## Ag4Au4Al (space group I4/mmm)
DFT (r2SCAN) results
CIE 1976 lightness: 93
a* value: -3
CIELAB yellow-blue coordinate b*: 17
chroma in the CIE L*a*b* colour space: 17